First-principles data

With HSE06, we obtain for one absorbed water molecule (undissociated or split into a hydroxyl pair) in amorphous InGaZnO4 at a reduced mass density of 5.53 g/cm³ (at a site beside a void where it rests at charge 0 as two hydroxyls, with O bonded to Zn at 1.96 Å, Zn at 2.00 Å, Zn at 2.02 Å, and O bonded to Zn at 2.00 Å, In at 2.11 Å, Fermi level at the conduction band minimum, against water vapour) (remark: a learned potential made the glass; not checked against measurements, and a related check on crystals missed; without dispersion; one site in one model; includes a lasting rearrangement of the glass) a charged-state formation energy (q = 0) of -1.69 eV. With r2SCAN, we obtain for substitutional Sc on the Si site complexed with substitutional Mg on the Si site in 4H-silicon carbide in No. 186 (4H polytype, charge state -1, point group Cs) (remark: the ground state's spin is unsure) an average distance between the defect Mg atom and 4 neighboring C atoms of 2.076 Å and a total magnetic moment (spin contribution) of 2 Bohr magnetons. With HSE06, we obtain for interstitial nitrogen near the interface of SiO2 on Si3N4 (3.1 Å past interface 1 into the amorphous Si3N4, for q = +1 bound to 1 N + 2 Si, for q = -3 bound to 3 Si) (remark: one site in one model; a metastable level; this method missed its lab check; includes rebonding) an energy of the vertical -2 → -3 charge transition level measured from the valence band edge of amorphous Si3N4 of 4.37 eV, an ionic relaxation energy in charge state -3 after a vertical transition from charge state -2 of 1.27 eV and a ΔQ between the relaxed geometries of charge states -2 and -3 of 10.6 amu^½ Å. Calculations on an O atom (of a hydroxyl; neighbours Ga at 1.83 Å (which has 4 O), Zn at 1.92 Å (4 O); H at 0.981 Å; 0.98 Å from the defect) at interstitial H (charge +1; as a hydroxyl; nearest metals Ga at 2.4 Å, Zn at 2.6 Å, Ga at 2.7 Å, Ga at 2.9 Å and Zn at 3.0 Å) in non-crystalline In–Ga–Zn oxide with [In]:[Ga]:[Zn] = 1:3:2 with r2SCAN (remark: such values missed their lab check; a learned potential made the glass) yield an oxygen-17 quadrupolar coupling C_Q of 6.84 MHz and a quadrupole asymmetry parameter η of 0.79. Calculations on a Ga atom (bonded to 4 O; 2.66 Å from the defect) at an O vacancy holding two H (charge +2; as one H on metal and a hydroxyl; the missing O was bonded to 1 In and 2 Ga; nearest metals Ga at 1.8 Å, Ga at 1.9 Å, In at 2.3 Å, Ga at 3.1 Å and Ga at 3.3 Å) in non-crystalline In-Ga oxide of metal composition In:Ga = 1:5 with HSE06 on r²SCAN geometries (remark: such values missed their lab check; a learned potential made the glass; the sign means little, as η is near 1) yield a NQCC C_Q for Ga-71 of 12.8 MHz. With r²SCAN+rVV10, we obtain for the reaction O-AlEt2* + H2 → O-AlHEt* + C2H6 (co-reactant's ligand exchange; following O-H* + AlEt3 → O-AlEt2* + C2H6; the grafted Al is bonded to one O and one OH of the surface) on α-cristobalite SiO2(101) with a single-silanol density of 4.9 nm⁻² (lateral cell size 1.63 nm²) (remark: charges from the smooth valence density) a Bader partial charge q of the Al reaction center in the transition state of 2.36 e and a Bader partial charge q of the C reaction center in the transition state of -0.49 e. Calculations on an ordered monolayer of the phosphonic acid C12H27O3P (R-PO(OH)2 → RPO3H* + ½ H2, R = dodecyl) on clean ZrN(100) surface (surface density 3.82 molecules per nm², 2 in each cell) with rev-vdW-DF2 (remark: this kind of calculation missed its lab check; such tilts were far too large) yield a mean tilt angle θ of the tails relative to the surface normal of 49 °. With ωB97M-V//r²SCAN+rVV10, we obtain for the reaction Al* + 3 F* + 3 HNMe2(g) → Al vacancy + Al(NMe2)3(g) + 3 HF(g) at a top Al atom (originally bonded to 5 F) on α-AlF3(11-20) (A = 1.39 nm² per surface cell) (remark: r2SCAN+rVV10 missed its lab check on which materials etch) an overall energy of reaction per atom etched of 7.14 eV.